Calculations on gaseous ReO(OH) (name: hydroxooxorhenium) with ωB97X-D3(BJ) yield a Re partial atomic charge (Hirshfeld) of 0.38 e, a Hirshfeld charge on the terminal O atom bonded to the central Re of -0.29 e, a sum of Hirshfeld atomic charges over the OH ligand of -0.09 e, a Hirshfeld atomic spin population of rhenium of 1.97, a Hirshfeld atomic spin population of the lone oxygen atom on the central rhenium of -0.02 and a Hirshfeld N_α − N_β for the hydroxo ligand of 0.05.
Calculations on the gas-phase reaction Ag(nacnac) → Ag + nacnac (nacnac: N,N'-dimethyl-2,4-pentanediiminato) with r2SCAN-D4//PBE0-D3(BJ) (remark: not checked against measurements) yield a bond strength as the dissociation enthalpy at T = 298 K of 205.5 kJ/mol.
Calculations on oxygen vacancy with 2 incorporated hydrogen atoms near the interface of amorphous Al₂O₃ on amorphous InGaZn₄O₇ (2.2 Å into the a-InGaZn₄O₇ from interface 1) with HISS (remark: one site in one model; a metastable level in HSE06; the same calculation in HSE06 missed its lab check) yield a (+1/0) charge transition level above the a-InGaZn₄O₇ VBM of 1.11 eV.
With HSE06 on r2SCAN+rVV10 geometries, we obtain for a substrate-free HfO₂ film with a thickness of 3 cation layers, cut parallel to the (111) plane of the polar Pca21 crystal (polar c axis, coverage of 4 H₂O per 45 Å² on each face) (remark: not checked against measurements) an E(parent bulk) − E(monoclinic P21/c bulk) of 72.4 meV per cation.
With LAK on r2SCAN geometries, we obtain for an O atom (bonded to 1 Ga and 3 Zn; 3.79 Å from the defect) at interstitial H (charge -1; as a hydroxyl; nearest metals Ga at 2.4 Å, Zn at 2.6 Å, In at 2.7 Å, In at 2.7 Å and Zn at 3.0 Å) in amorphous indium gallium zinc oxide with an atomic ratio of In:Ga:Zn = 1:3:6 (remark: such values missed their lab check; a learned potential made the glass; metals trap two of the electrons, and in HSE06 such forms are almost never as stable as charge +1) a ¹⁷O NMR quadrupolar coupling parameter C_Q of -2.59 MHz.
Calculations on MoO2Cl2 adsorbed on a full inhibitor layer of chlorotrimethylsilane (bound by SiMe3Cl + H* → SiC3H9* + HCl; 2.7 per nm²) on amorphous Al₂O₃ surface bearing 7.2 OH groups per nm² (at a gas pressure of 10 Pa, in a 1.11 nm² simulation cell) with transition-state theory on optB88-vdW//r2SCAN+rVV10 (remark: not checked against measurements; one patch of a glass that a learned potential made; the slab has a lower form; with estimated vibrations) yield a log10 of the equilibrium fractional coverage by the intact molecule at 400 °C, ignoring reactions of -8.9.
Calculations on the reaction RhCl(PF3)2* + Si* → Rh(PF3)2* + SiCl* on Rh(111) with harmonic transition-state theory on rev-vdW-DF2 (remark: this method missed its lab check on barriers; the saddle is only one stage's, and another may be higher; DFT didn't follow the whole path) yield a common logarithm of the rate constant of the forward reaction in s⁻¹ per site, at 200 °C and unit coverages of 9.9, a common logarithm of the rate constant of the forward reaction in s⁻¹ per site, at 300 °C and unit coverages of 10.4, a common logarithm of the rate constant of the forward reaction in s⁻¹ per site, at 400 °C and unit coverages of 10.7 and a 300 °C reverse rate constant per site at unit coverages, log10(k/s⁻¹) of 8.6.
With transition-state theory on rev-vdW-DF2//r2SCAN+rVV10, we obtain for the reaction C6H15OSi* + H* → C6H16OSi at a full inhibitor layer of butyl(dimethylamino)dimethylsilane (bound by SiMe2(nBu)(NMe2) + H* → SiC6H15* + C2H7N; 2.1 per nm²) on amorphous SiO₂ surface bearing 4.1 OH groups per nm² (simulation cell cross-section 1.45 nm²) (remark: r2SCAN+rVV10 missed its lab check on layers' densities and losses; one patch of a glass that a learned potential made; the slab has a lower form; with estimated vibrations) an activation energy from the local Arrhenius slope for gaseous product desorption at 250 °C of 0.78 eV and a log10 of the desorption rate constant of the gaseous product in s⁻¹ at 250 °C of 10.4.
With binary-encounter-Bethe (BEB) theory on Hartree-Fock orbitals with an ωB97M-V threshold, we obtain for gaseous Al2Cl6 (name: aluminium trichloride dimer) (remark: not checked against measurements) a peak electron-impact TICS of 21.5 Å² and an electron ionization (EI) cross-section peak energy of 72 eV.
Calculations on the oxidative reaction of CH3C(O)OOH with the Si–Si linkage of the silicon model cluster SiH₂(OH)–Si(SiH₃)₃ in aqueous medium (3 additional explicit water molecules, 1 M etchant, stepwise oxidation) with PBE0-D3(BJ)/SMD//B3LYP-D4 (remark: this method missed its lab check; in ωB97M-V/SMD it lies below a neighboring minimum, so is no barrier from that side) yield a free energy of TS1 (Si–O formation with H transfer) relative to the isolated reactants at 25 °C of 63.6 kJ/mol.
Calculations on oxygen vacancy with incorporated fluorine near the interface of amorphous SiO₂ on amorphous InGaZnO₄, model 2 (0.4 Å into the a-SiO₂ from interface 1) with HISS (remark: one site in one model; includes a wider rearrangement of the stack; not checked against measurements) yield a F binding energy at fixed charge state q = +1 (free-atom reference, positive = bound) of 6.97 eV, a F binding energy at fixed charge state q = 0 (free-atom reference, positive = bound) of 3.58 eV, an energy gain on capture of a free F atom (positive if bound), Fermi level at the a-InGaZnO₄ valence band maximum of 4.71 eV, an energy released on binding a free F atom, with the Fermi level at mid-gap of amorphous InGaZnO₄ of 6.49 eV and an E_b(F) at E_F = E_C of a-InGaZnO₄ (vs. free F atom, E_b > 0 means bound) of 5.38 eV.
Calculations on the gas-phase EI fragmentation pathway C₂F₅Cl + e⁻ → CF₃CFCl + F⁺ + 2e⁻ (parent molecule: chloropentafluoroethane) with r2SCAN-D4//ωB97X-D3(BJ) yield a thermodynamic threshold (T = 0 K) of 22.33 eV.
Calculations on the HCN/Ir(111) adsorption system with rev-vdW-DF2 yield a ΔZPE_ads of 0.06 eV, a q_Bader(ads) of -0.51 e, a Δφ on adsorption at 1.03 nm² per adsorbate of -0.22 eV and a largest harmonic frequency of the adsorbed species of 3006 cm-1.
With B2GP-PLYP-D3(BJ)//ωB97X-D3(BJ), we obtain for gaseous InO⁺ (triplet, in loosely held pieces, cation of: indium monoxide) (remark: the singlet is spin-contaminated, so the true gap is probably about twice this) a triplet-to-singlet electronic energy change of 0.71 eV.
Calculations on HfO₂ in the monoclinic P21/c phase with cation-site fractions of 12.5% Al and 6.25% Si and a compensating O-site vacancy fraction of 3.12% (unstressed, disorder represented by a single Hf₂₆Al₄Si₂O₆₂ quasirandom cell) with r2SCAN+rVV10 (remark: not checked against measurements) yield a minimum pseudocubic lattice parameter of 5.054 Å, an intermediate pseudocubic lattice parameter of 5.065 Å and a maximum pseudocubic lattice parameter of 5.295 Å.
With rev-vdW-DF2//r2SCAN+rVV10, we obtain for the reaction Zr* + F* + SiCl4(g) → ZrCl* + SiFCl3(g) at a top Zr atom (originally bonded to 6 F) on β-ZrF4(100) (1.54 nm² cell) (remark: not checked against measurements) a reaction energy for uptake of the ligand of -0.21 eV.
With B2GP-PLYP-D3(BJ)//ωB97X-D3(BJ), we obtain for the gas-phase dissociative ionization e⁻ + BMe2(OH2) → BMe(OH2)⁺ + CH3 + 2 e⁻ (remark: not checked against measurements) a thermodynamic threshold (T = 0 K) of 9.50 eV.
With HSE06 on r2SCAN+rVV10 geometries, we obtain for polar o-phase HfO₂ with Ce on 12.5% of cation sites, the dopants occupying neighbouring cation planes one after another, perpendicular to the Pca2_1 c axis (zero stress, Hf₂₈Ce₄O₆₄ supercell, lowest-energy unconstrained polarization switching path found for 32 formula units) (remark: not checked against measurements) an activation barrier for ferroelectric switching of 46.4 meV per formula unit.
Calculations on the reaction Si-N + HF → Si-F + H-N of one molecule with one Si-N bond in Si₃N₄ in the amorphous state (single 1.63 Å bond picked for low TS energy, attacked Si 4-fold coordinated by N, leaving N 2-fold coordinated by Si, bond angle at that N 113°) with r2SCAN+rVV10 (remark: this method missed its lab check on reaction energies; a learned potential made the glass; the molecule splits at another bond first; the attacked bond doesn't fully break) yield a Gibbs free energy of reaction at 25 °C with each gas at 1 bar of -0.56 eV, a Gibbs free energy of reaction at 400 °C with each gas at 1 bar of 0.03 eV and a Gibbs free energy of reaction at 900 °C with each gas at 1 bar of 0.80 eV.
Calculations on dissociative electron capture by gaseous SiOI₂ to give SiOI⁻ and atomic iodine with PBE0-D3(BJ)//ωB97X-D3(BJ) (remark: not checked against measurements) yield a thermodynamic threshold (T = 0 K) of -0.48 eV.
With HSE06 on r2SCAN geometries, we obtain for an O atom (bonded to 2 In, 1 Ga and 1 Zn; 3.30 Å from the defect) at an O vacancy holding one H (charge -1; as H on metal; the missing O was bonded to 3 In and 1 Zn; nearest metals In at 1.7 Å, In at 2.1 Å, In at 2.5 Å, In at 2.7 Å and Zn at 3.7 Å) in amorphous indium gallium zinc oxide with an atomic ratio of In:Ga:Zn = 3:1:2 (remark: such values missed their lab check; a learned potential made the glass; it may ionize in a larger cell; metals trap two of the electrons, and in HSE06 such forms are almost never as stable as charge +1) a ¹⁷O NMR quadrupolar coupling parameter C_Q of 3.25 MHz.
Calculations on surface decomposition of CH₃CC* to CH₂CC* + H* on the Si termination of tetragonal-phase MoSi₂(112) with rev-vdW-DF2 (remark: not checked against measurements; the surface itself rearranges) yield a reaction energy E_rxn, non-interacting separate adsorbates of 0.45 eV.
Calculations on O atoms randomly occupying interstitial sites in ruthenium monosilicide (RuSi) (No. 221) (11.8 for every 100 atomic sites of the perfect crystal) with DFT-PBEsol (remark: many defects may have changed form on relaxing; a cell changed shape, which a film might not allow) yield a typical nearest-neighbor distance d(O–O) of 2.80 Å, a typical shortest O–Ru distance for each O atom of 2.10 Å, a typical shortest O–Si distance for each O atom of 1.75 Å, a typical nearest-neighbor distance d(Ru–Ru) of 2.84 Å, a typical shortest Ru–Si distance for each Ru atom of 2.37 Å and a typical nearest-neighbor distance d(Si–Si) of 2.79 Å.
With r2SCAN+rVV10, we obtain for gallium-doped HfO₂, antipolar orthorhombic phase (Pbca), 18.8% of cation sites doped, 4.69% of oxygen sites vacant as compensation (unstressed, disorder represented by a single Hf₂₆Ga₆O₆₁ quasirandom cell) (remark: not checked against measurements) a minimum pseudocubic lattice parameter of 4.979 Å, an intermediate pseudocubic lattice parameter of 5.025 Å and a maximum pseudocubic lattice parameter of 5.160 Å.
Calculations on a freestanding nanowire (growth direction [110], diameter 1.32 nm) of cobalt disilicide (CoSi₂) (No. 225) (modeled as a periodic Co₁₄Si₂₇ cell of 41 atoms) with PBEsol on rescaled r2SCAN geometries (remark: this method missed its lab check on elements' work functions) yield a work function Φ of 4.65 eV.
Calculations on a freestanding (112)-oriented tetragonal Hf₀.₅Zr₀.₅O₂ (P42/nmc) thin film with a thickness of 8 cation layers (3.6 × 3.6 × 5.2 Å cell setting, Hf/Zr ordered in alternate layers, 1 excess O bound as peroxide per 37 Å² of each surface) with one-shot HSE06 on r2SCAN+rVV10 orbitals and geometries (remark: not checked against measurements; the k-mesh can miss a band edge) yield a depth of the bulk conduction band minimum below the mean vacuum level of the two faces of 2.26 eV.
Calculations on the reaction Ru(dmbd)(CO)3 → Ru(dmbd)(CO)2* + CO (Ru(dmbd)(CO)3 = tricarbonyl(2,3-dimethylbutadiene)ruthenium) on amorphous Ta₂O₅ surface bearing 4.7 OH groups per nm² (simulation cell cross-section 1.27 nm²) with optB88-vdW//r2SCAN+rVV10 (remark: r2SCAN+rVV10 missed its lab check on barriers; one patch of a glass that a learned potential made; other bonds change too; the slab has a lower form) yield an E_a from the adsorbed state of 1.68 eV and a transition-state energy relative to the separated reactants of 0.36 eV.
With r2SCAN+rVV10 with PBEsol's Born charges and ε∞, we obtain for rutile-phase TiO₂ containing 1 Al and 1 P in place of Ti atoms per 16 formula units (lowest-energy configuration found, relaxed to zero stress, space group P1, ideal rutile axes with a ≤ b, single domain at 0 K and constant strain) (remark: this method missed its lab check; the rutile cell can't hold a distortion that may lower it; the cell is polar, so this may be a frozen ferroelectric's response; undoped rutile TiO2 comes out much too soft) a large-signal permittivity along c over ±1 MV/cm of 127, a polarization change ΔP from 0 to 1 MV/cm along the stiffer of the ±c directions of 10.38 μC cm⁻², a charged energy density at 1 MV/cm along c, in the less polarisable sense of 4.68 J/cm³, an induced dipole moment per unit volume at 1 MV/cm along +c or −c, whichever is dielectrically softer of 11.99 μC cm⁻² and a stored energy density at 1 MV/cm along c (softer field polarity) of 5.34 J/cm³.
With PBEsol + non-self-consistent spin-orbit coupling on rescaled r2SCAN geometries, we obtain for a freestanding nanowire (growth direction [100], diameter 0.96 nm) of IrAl (No. 221) (16 atoms/cell, cell formula Al₈Ir₈, 300 K, I ∥ wire axis) (remark: not checked against measurements) a conductance in the ballistic limit of 7.02 G₀, a ballistic electrical conductance divided by cross-section area of 0.760 ×10¹⁵ S/m², a Sharvin conductance per unit area relative to the bulk value of 2.33 and a σ/σ_bulk (same constant τ) of 1.76.
Calculations on a Zn atom (bonded to 4 O; 2.95 Å from the defect) at an O vacancy (charge 0; the missing O was bonded to 1 Ga and 2 Zn; nearest metals Ga at 1.6 Å, Zn at 1.7 Å, Zn at 2.1 Å, Zn at 2.9 Å and Ga at 3.0 Å) in a-InGaZnO₄ at a low density of 5.24 g/cm³ with DFT-r2SCAN (remark: such values missed their lab check; a learned potential made the glass; includes a lasting rearrangement of the glass) yield a ⁶⁷Zn quadrupolar coupling constant C_Q of -15.6 MHz and an asymmetry parameter η of the electric field gradient tensor of 0.50.
With transition-state theory on optB88-vdW//r2SCAN+rVV10 (no better than guessing on published processes), we obtain for the initial uptake of MoO2Cl2 after the inhibitor (dimethylamino)trimethylsilane (100 Pa; a full layer wherever it stays) on clean C54-TiSi₂(001) relative to a-HfO₂ with a surface coverage of 6.7 OH nm⁻² (precursor pressure at the surface 10 Pa) (remark: r2SCAN+rVV10 missed its lab check on sticking probabilities; first steps on ideal surfaces, not a film's selectivity; one patch of a glass that a learned potential made; the slab has a lower form; this approach missed its lab check on selectivity) a decades of uptake selectivity, TiSi₂(001) over HfO₂, at 250 °C of 2.3.
With harmonic transition-state theory on optB88-vdW//rev-vdW-DF2, we obtain for the elementary step N₂H₄* + Cl* → NH₂NH* + HCl* on Ni(111) (remark: the same calculation in rev-vdW-DF2 missed its lab check on barriers; probably too high; only an estimate, as no saddle converged) a common logarithm of the rate constant of the forward reaction in s⁻¹ per site, at 200 °C and unit coverages of 1.3, a common logarithm of the rate constant of the forward reaction in s⁻¹ per site, at 300 °C and unit coverages of 3.6, a common logarithm of the rate constant of the forward reaction in s⁻¹ per site, at 400 °C and unit coverages of 5.2 and a 300 °C reverse rate constant per site at unit coverages, log10(k/s⁻¹) of 10.9.